Simulation summary

compound  symmetry  functional  density of states within about 0.4 eV of the Fermi level [states/eV per atom]
Sc8Pt4Cu2ZnCd  P2/m, #10  rev-vdW-DF2  0.683